At the r2SCAN+rVV10 level, the (211) surface of Ag2MgCl4 (Fd-3m) shows an ionization potential of 6.61 eV.